We ran r2SCAN+rVV10 on a NbP(101)/Cu₂CdGeTe₄(001) stack and found that its shortest distance across is 2.25 Å and its interface dipole is -0.21 eV.

We ran r2SCAN with HSE06 band edges on RhSi on InP(001) (remark: this method failed a lab check: a barrier's change between two contacts on one III–V crystal; this method failed a lab check: a barrier's change between two nitrides or other such compounds on Si or Ge) and found that its electron barrier is 0.36 eV and its hole barrier is 0.98 eV.

We ran r2SCAN+rVV10 on I4/mmm Ba3In2O6(001) on P4/nmm BaHBr(001) and found that its work of separation is 0.29 J/m², its shortest distance across is 3.32 Å and its interface dipole is -0.44 eV.

When a Pt(111) coating on MgGa₂O₄(001) (spinel type) is calculated with r2SCAN+rVV10 with HSE06 band edges, the electron barrier is 2.44 eV.